{"formula": "hexagonal SrAgAl", "sg": "P-62m, No. 189", "xc": "HSE06", "atomic volume [A^3/atom]": 25}
{"formula": "monoclinic MoReS₂Te₂", "sg": "Cm, No. 8", "xc": "rVV10", "atomic volume [A^3/atom]": 22}